MoS4V [P-6m2]
functional: HSEsol
total magnetic moment per atom: 0.17 μB per atom

NbO8Ti2V [Pmmm]
functional: GGA-PBE
total magnetic moment per atom: 0.14 μB per atom